Task: estimate the ωB97X-D3(BJ) result for gaseous HfF4(NMe3)⁺ (doublet, in loosely held pieces, cation of: tetrafluoro(trimethylamine)hafnium).
Answer: net atomic charge of hafnium in the Hirshfeld scheme 1.09 e, lowest net atomic charge on F from Hirshfeld population analysis -0.26 e, most positive Hirshfeld charge on a single F atom -0.25 e, integrated spin density on the Hf atom (Hirshfeld partitioning) 0.00 and Hirshfeld atomic spin population of each F 0.00

Task: estimate the ωB97X-D3(BJ) result for gaseous HfFCl (name: chlorofluorohafnium).
Answer: net atomic charge of hafnium in the Hirshfeld scheme 0.49 e, net atomic charge of fluorine in the Hirshfeld scheme -0.28 e and net atomic charge of chlorine in the Hirshfeld scheme -0.22 e

Task: estimate the ωB97X-D3(BJ) result for gaseous Hf(NMe2)(OH)2⁺ (singlet, cation of: (dimethylamido)dihydroxohafnium).
Answer: net atomic charge of hafnium in the Hirshfeld scheme 1.19 e, partial charge of the N(CH₃)₂ ligand by Hirshfeld partitioning 0.07 e and q_Hirshfeld per OH ligand -0.13 e

Task: estimate the ωB97X-D3(BJ) result for gaseous HfF2(NH2)⁺ (singlet, cation of: amidodifluorohafnium).
Answer: net atomic charge of hafnium in the Hirshfeld scheme 1.39 e, Hirshfeld charge per F atom -0.20 e and net Hirshfeld charge on the amido (NH2) group 0.02 e

Q: What does ωB97X-D3(BJ) give for gaseous HfCl(NH2)3⁻ (doublet, anion of: triamidochlorohafnium) (remark: the ion is at best metastable)?
A: The net atomic charge of hafnium in the Hirshfeld scheme is 0.31 e, the net atomic charge of chlorine in the Hirshfeld scheme is -0.41 e, the net Hirshfeld charge per NH₂ group is -0.30 e, the integrated spin density on the Hf atom (Hirshfeld partitioning) is 0.87, the integrated spin density on the Cl atom (Hirshfeld partitioning) is 0.04 and the spin population per NH2 ligand (Hirshfeld) is 0.04.

Q: What does ωB97X-D3(BJ) give for gaseous HfF2(OH)2⁺ (doublet, cation of: difluorodihydroxohafnium)?
A: The net atomic charge of hafnium in the Hirshfeld scheme is 1.25 e, the Hirshfeld charge per F atom is -0.22 e, the q_Hirshfeld per OH ligand is 0.09 e, the integrated spin density on the Hf atom (Hirshfeld partitioning) is -0.03, the Hirshfeld atomic spin population of each F is 0.00 and the Hirshfeld spin per OH ligand is 0.51.

Q: What does ωB97X-D3(BJ) give for gaseous HfI2⁻ (doublet, anion of: hafnium diiodide)?
A: The net atomic charge of hafnium in the Hirshfeld scheme is -0.27 e, the Hirshfeld charge per I atom is -0.37 e, the integrated spin density on the Hf atom (Hirshfeld partitioning) is 0.98 and the Hirshfeld atomic spin population of each I is 0.01.

Task: estimate the ωB97X-D3(BJ) result for gaseous Hf(NH2)2(NMe2)2⁺ (doublet, cation of: diamidobis(dimethylamido)hafnium).
Answer: net atomic charge of hafnium in the Hirshfeld scheme 0.83 e, net Hirshfeld charge per NH₂ group -0.12 e, minimum q_Hirshfeld among the NMe₂ ligands 0.01 e, highest Hirshfeld charge on an NMe2 ligand 0.39 e, integrated spin density on the Hf atom (Hirshfeld partitioning) -0.01 and spin population per NH2 ligand (Hirshfeld) 0.00

Q: What does ωB97X-D3(BJ) give for gaseous Hf(NH2)2(NMe2)2 (name: diamidobis(dimethylamido)hafnium)?
A: The net atomic charge of hafnium in the Hirshfeld scheme is 0.73 e, the net Hirshfeld charge per NH₂ group is -0.20 e, the minimum q_Hirshfeld among the NMe₂ ligands is -0.16 e and the highest Hirshfeld charge on an NMe2 ligand is -0.15 e.

Q: What does ωB97X-D3(BJ) give for gaseous HfI(NMe2)2 (name: bis(dimethylamido)iodohafnium)?
A: The net atomic charge of hafnium in the Hirshfeld scheme is 0.48 e, the net atomic charge of iodine in the Hirshfeld scheme is -0.23 e, the Hirshfeld charge on each NMe2 ligand is -0.12 e, the integrated spin density on the Hf atom (Hirshfeld partitioning) is 0.93, the integrated spin density on the I atom (Hirshfeld partitioning) is 0.03 and the Hirshfeld spin population of each N(CH₃)₂ group is 0.02.

Task: estimate the ωB97X-D3(BJ) result for gaseous HfCl2(NH2)⁻ (singlet, anion of: amidodichlorohafnium).
Answer: net atomic charge of hafnium in the Hirshfeld scheme 0.01 e, Hirshfeld charge per Cl atom -0.36 e and net Hirshfeld charge on the amido (NH2) group -0.29 e

Task: estimate the ωB97X-D3(BJ) result for gaseous HfCpCl⁺ (doublet, cation of: chloro(cyclopentadienyl)hafnium).
Answer: net atomic charge of hafnium in the Hirshfeld scheme 0.89 e, Hirshfeld charge of the cyclopentadienyl ligand 0.22 e, net atomic charge of chlorine in the Hirshfeld scheme -0.11 e, integrated spin density on the Hf atom (Hirshfeld partitioning) 0.86, total Hirshfeld spin population of the C5H5 fragment 0.13 and integrated spin density on the Cl atom (Hirshfeld partitioning) 0.01

Q: What does ωB97X-D3(BJ) give for gaseous HfF4(OH2) (name: aquatetrafluorohafnium)?
A: The net atomic charge of hafnium in the Hirshfeld scheme is 0.91 e, the lowest net atomic charge on F from Hirshfeld population analysis is -0.30 e, the most positive Hirshfeld charge on a single F atom is -0.28 e and the Hirshfeld charge on the aqua ligand is 0.24 e.

Q: What does ωB97X-D3(BJ) give for gaseous HfCpCl (name: chloro(cyclopentadienyl)hafnium) (remark: a ground state's spin is unsure)?
A: The net atomic charge of hafnium in the Hirshfeld scheme is 0.38 e, the Hirshfeld charge of the cyclopentadienyl ligand is -0.12 e and the net atomic charge of chlorine in the Hirshfeld scheme is -0.26 e.

Q: What does ωB97X-D3(BJ) give for gaseous HfCl2 (name: hafnium dichloride)?
A: The net atomic charge of hafnium in the Hirshfeld scheme is 0.45 e and the Hirshfeld charge per Cl atom is -0.22 e.

Task: estimate the ωB97X-D3(BJ) result for gaseous HfCl3(OMe)⁺ (doublet, cation of: trichloro(methoxo)hafnium).
Answer: net atomic charge of hafnium in the Hirshfeld scheme 0.82 e, Hirshfeld charge per Cl atom -0.08 e, q_Hirshfeld(OMe) 0.42 e, integrated spin density on the Hf atom (Hirshfeld partitioning) 0.01, Hirshfeld atomic spin population of each Cl 0.02 and sum of Hirshfeld atomic spin populations over the methoxo ligand 0.95

Q: What does ωB97X-D3(BJ) give for gaseous Hf(NEt2)2⁺ (doublet, rearranged, cation of: bis(diethylamido)hafnium)?
A: The net atomic charge of hafnium in the Hirshfeld scheme is 0.67 e and the integrated spin density on the Hf atom (Hirshfeld partitioning) is 0.88.

Task: estimate the ωB97X-D3(BJ) result for gaseous HfClBr3⁻ (doublet, anion of: tribromochlorohafnium).
Answer: net atomic charge of hafnium in the Hirshfeld scheme 0.30 e, net atomic charge of chlorine in the Hirshfeld scheme -0.32 e, Hirshfeld charge per Br atom -0.33 e, integrated spin density on the Hf atom (Hirshfeld partitioning) 0.83, integrated spin density on the Cl atom (Hirshfeld partitioning) 0.04 and Hirshfeld atomic spin population of each Br 0.04

Task: estimate the ωB97X-D3(BJ) result for gaseous HfClBr⁺ (doublet, cation of: bromochlorohafnium).
Answer: net atomic charge of hafnium in the Hirshfeld scheme 0.99 e, net atomic charge of chlorine in the Hirshfeld scheme -0.03 e, net atomic charge of bromine in the Hirshfeld scheme 0.03 e, integrated spin density on the Hf atom (Hirshfeld partitioning) 0.97, integrated spin density on the Cl atom (Hirshfeld partitioning) 0.01 and integrated spin density on the Br atom (Hirshfeld partitioning) 0.01

Task: estimate the ωB97X-D3(BJ) result for gaseous HfF2(OH)⁺ (singlet, cation of: difluoro(hydroxo)hafnium).
Answer: net atomic charge of hafnium in the Hirshfeld scheme 1.46 e, Hirshfeld charge per F atom -0.20 e and total Hirshfeld charge on the hydroxido ligand -0.06 e

Task: estimate the ωB97X-D3(BJ) result for gaseous Hf(NMe2)2(NEtMe)⁻ (singlet, anion of: bis(dimethylamido)(ethylmethylamido)hafnium) (remark: more diffuse functions might bind the anion more).
Answer: net atomic charge of hafnium in the Hirshfeld scheme 0.18 e, Hirshfeld charge on each NMe2 ligand -0.39 e and NMeEt ligand charge (Hirshfeld) -0.40 e

Q: What does ωB97X-D3(BJ) give for gaseous HfHCl2⁺ (singlet, cation of: dichlorohydridohafnium)?
A: The net atomic charge of hafnium in the Hirshfeld scheme is 1.12 e, the net atomic charge of hydrogen in the Hirshfeld scheme is -0.10 e and the Hirshfeld charge per Cl atom is -0.01 e.

Q: What does ωB97X-D3(BJ) give for gaseous HfOBr2 (name: dibromooxohafnium)?
A: The net atomic charge of hafnium in the Hirshfeld scheme is 0.87 e, the net atomic charge of oxygen in the Hirshfeld scheme is -0.47 e and the Hirshfeld charge per Br atom is -0.20 e.

Task: estimate the ωB97X-D3(BJ) result for gaseous HfCpBr3⁻ (doublet, anion of: tribromo(cyclopentadienyl)hafnium).
Answer: net atomic charge of hafnium in the Hirshfeld scheme 0.36 e, Hirshfeld charge of the cyclopentadienyl ligand -0.32 e, lowest net atomic charge on Br from Hirshfeld population analysis -0.36 e, most positive Hirshfeld charge on a single Br atom -0.32 e, integrated spin density on the Hf atom (Hirshfeld partitioning) 0.58 and total Hirshfeld spin population of the C5H5 fragment 0.27

Task: estimate the ωB97X-D3(BJ) result for gaseous HfF4(NH3) (name: amminetetrafluorohafnium).
Answer: net atomic charge of hafnium in the Hirshfeld scheme 0.90 e, Hirshfeld charge per F atom -0.29 e and ammine ligand charge (Hirshfeld) 0.27 e

Task: estimate the ωB97X-D3(BJ) result for gaseous HfF2Cl⁺ (singlet, cation of: chlorodifluorohafnium).
Answer: net atomic charge of hafnium in the Hirshfeld scheme 1.38 e, Hirshfeld charge per F atom -0.18 e and net atomic charge of chlorine in the Hirshfeld scheme -0.02 e

Task: estimate the ωB97X-D3(BJ) result for gaseous Hf(CF3)Cl3⁻ (doublet, anion of: trichloro(trifluoromethyl)hafnium).
Answer: net atomic charge of hafnium in the Hirshfeld scheme 0.38 e, CF3 Hirshfeld charge -0.45 e, Hirshfeld charge per Cl atom -0.32 e, integrated spin density on the Hf atom (Hirshfeld partitioning) 0.84, Hirshfeld spin on the CF3 fragment 0.06 and Hirshfeld atomic spin population of each Cl 0.04

Q: What does ωB97X-D3(BJ) give for gaseous Hf(CH2Ph)Cl3⁻ (doublet, rearranged, anion of: (benzyl)trichlorohafnium)?
A: The net atomic charge of hafnium in the Hirshfeld scheme is 0.52 e, the lowest net atomic charge on Cl from Hirshfeld population analysis is -0.32 e, the most positive Hirshfeld charge on a single Cl atom is -0.27 e, the integrated spin density on the Hf atom (Hirshfeld partitioning) is 0.34, the lowest spin population on an individual chlorine atom from Hirshfeld analysis is 0.02 and the highest Hirshfeld-partitioned spin population at a single Cl center is 0.03.

Q: What does ωB97X-D3(BJ) give for gaseous HfCp2(NH2)2⁺ (doublet, cation of: diamidobis(cyclopentadienyl)hafnium)?
A: The net atomic charge of hafnium in the Hirshfeld scheme is 0.59 e, the net Hirshfeld charge per cyclopentadienyl (Cp) ligand is 0.14 e, the net Hirshfeld charge per NH₂ group is 0.06 e, the integrated spin density on the Hf atom (Hirshfeld partitioning) is -0.04, the Hirshfeld spin population on each cyclopentadienyl ligand is 0.01 and the spin population per NH2 ligand (Hirshfeld) is 0.52.

Q: What does ωB97X-D3(BJ) give for gaseous Hf(OEt)4⁻ (doublet, anion of: tetraethoxohafnium) (remark: the ion is at best metastable)?
A: The net atomic charge of hafnium in the Hirshfeld scheme is 0.51 e, the least positive Hirshfeld charge on one ethoxo ligand is -0.39 e, the most positive Hirshfeld charge on one ethoxo ligand is -0.36 e, the integrated spin density on the Hf atom (Hirshfeld partitioning) is 0.83, the lowest Hirshfeld spin population on one ethoxo ligand is 0.03 and the highest Hirshfeld spin population on one ethoxo ligand is 0.04.

Q: What does ωB97X-D3(BJ) give for gaseous HfCl2(NEtMe)⁻ (singlet, anion of: dichloro(ethylmethylamido)hafnium)?
A: The net atomic charge of hafnium in the Hirshfeld scheme is 0.04 e, the Hirshfeld charge per Cl atom is -0.35 e and the NMeEt ligand charge (Hirshfeld) is -0.33 e.

Q: What does ωB97X-D3(BJ) give for gaseous HfI⁺ (singlet, cation of: hafnium monoiodide)?
A: The net atomic charge of hafnium in the Hirshfeld scheme is 0.86 e and the net atomic charge of iodine in the Hirshfeld scheme is 0.14 e.